HSE run on an As dangling bond (backed by one As, one Ga and one In) with added Br near the interface of Al2O3 on As-terminated In0.5Ga0.5As(001), 0.9 Å into the In0.5Ga0.5As from interface 1, the upper As-terminated (001) face of In0.5Ga0.5As against Al2O3 (remark: one site in one model; the carrier is trapped on other atoms nearby; the site was built around H, so may be tight; a lower structure may be missing; the passivant also bonds to other atoms; not checked against measurements) finished: binding energy (positive if bound) relative to a free Br atom (charge 0 before and after) = 2.02 eV, binding energy (positive if bound) relative to a free Br atom (Fermi level at the VBM of In0.5Ga0.5As) = 2.02 eV